Calculated properties

DFT (r2SCAN) predicts that a Hf$_7$WO$_{16}$(110) slab in P1 (remark: may be polar) has an E$_{surf}$ of 1.5 J/m2.